evGW0@r2SCAN predicts that CaLa$_{2}$SnO$_{6}$ (R-3) has a calculated E$_{g}$^dir of 7.021 eV. HSE06 predicts that ordered Mg$_{0.75}$Zn$_{0.25}$S (P-43m) has a calculated E$_{g}$^dir of 4.124 eV. HSE06+D3 gives C$_{8}$H$_{12}$S$_{4}$ (P-1) a calculated E$_{g}$^dir of 2.809 eV. r²SCAN predicts that BaSr$_{3}$O$_{3}$ (Imm2) (ε$_{biax}$ = -0.5% in the (001) plane) has a calculated E$_{g}$^dir of 0.489 eV. HISS+SOC predicts that VCoSi (R-3m) has a calculated E$_{g}$^dir of 1.150 eV and a harmonic mean of the directional hole effective masses of 0.737 m₀. DD-r2SCANH gives CsLuZnF6 (P312) (on the lattice of CsScZnF6) a calculated E$_{g}$^dir of 11.31 eV. DD-r2SCANH gives C$_{8}$H$_{6}$O$_{2}$ (P2$_{1}$/c) a calculated E$_{g}$^dir of 5.312 eV. PBE0 predicts that SrAg$_{2}$S$_{2}$ (I4$_{1}$/amd) has a calculated E$_{g}$^dir of 3.750 eV. HISS gives ordered Cd$_{0.75}$Zn$_{0.25}$Se$_{0.75}$Te$_{0.25}$ (Pm) a calculated E$_{g}$^dir of 1.953 eV. N12 gives PbCd$_{3}$S$_{3}$Se (R3m) (at 6 gigapascals) a calculated E$_{g}$^dir of 1.306 eV. HSE06+D3(BJ) predicts that C$_{8}$H$_{6}$I$_{4}$ (P-1) (at 3 gigapascals) has a calculated E$_{g}$^dir of 3.292 eV and a harmonic mean of the directional hole effective masses of 0.786 m₀. HSE06 predicts that AgPbSeF (P4/nmm) has a calculated E$_{g}$^dir of 2.489 eV and a harmonic mean of the directional hole effective masses of 0.518 m₀.